{"compound": "InSnBi", "space_group": "P3m1, No. 156", "system": "(11-20)-oriented surface, 8.5 Å thick", "method": "DFT-PBEsol", "remark": "doubtful", "density of states within about 0.2 eV of the Fermi level [states/eV per atom]": 0.536}
{"compound": "Hf3NbC2Si2", "space_group": "P3m1", "system": "(11-20) surface, 8.0 Å film", "method": "TM", "remark": "doubtful: it includes the strain energy of another functional's geometry", "surface energy [J/m2]": 2.6}
{"compound": "half-Heusler ZrNiGe", "space_group": "F-43m, No. 216", "method": "PBEsol+DMFT", "largest lasting moment of a d shell in the paramagnet [μB]": 0.020, "largest instantaneous moment of a d shell [μB]": 1.015}
{"compound": "CuSO4", "system": "neutral V_O center (2-fold site) in a sheet, cell size N_atoms = 24", "method": "DFT-PBEsol", "largest spin moment on one atom [μB]": 0.602}
{"compound": "HfSnS2Te2", "space_group": "Cm, No. 8", "system": "neutral V_Sn center (next to 4 S and 2 Te), pure-element reservoirs, 36-atom supercell", "method": "PET-MAD-S 1.6 (machine-learned potential)", "defect formation energy [eV]": 2.3}
{"compound": "ZrCuAl", "space_group": "P-62m", "method": "PET-OMat-S (machine-learned potential)", "volume [Å³/atom]": 17}
{"compound": "BaPtNiAl5", "space_group": "Imm2", "system": "(100) surface, 4.1 Å film", "method": "DFT-r2SCAN", "mean distance to the nearest neighbour [Å]": 2.465, "distance between the film's outermost nuclei [Å]": 3.238, "shortest distance between two atoms [Å]": 2.316}
{"compound": "MgMnAu2", "space_group": "P4/mmm", "system": "Zn substituting for Mn, 1 in 8", "method": "DFT-PBEsol", "substitution energy [eV]": -0.6}
{"compound": "TiNi4Cu", "space_group": "F-43m", "system": "neutral Cu-on-Ni antisite, 24-atom cell, from the pure elements", "method": "DFT-PBEsol", "defect formation energy [eV]": 0.4}
{"compound": "Mg2Ge2P3Sb", "space_group": "C2, No. 5", "method": "DFT-PBEsol", "remark": "doubtful", "mean electronic relative permittivity": 11.65, "long-wavelength refractive index (mean over directions)": 3.414}
{"compound": "InGa3N4", "space_group": "R3m, No. 160", "system": "Cd_In center, sublattice concentration 1/4", "method": "DFT-PBEsol", "substitution energy [eV]": 1.9}
{"compound": "Al3InGa2Te6", "space_group": "Cm, No. 8", "method": "SCAN", "remark": "doubtful: it includes the strain energy of another functional's geometry", "energy of formation [eV/atom]": -0.2}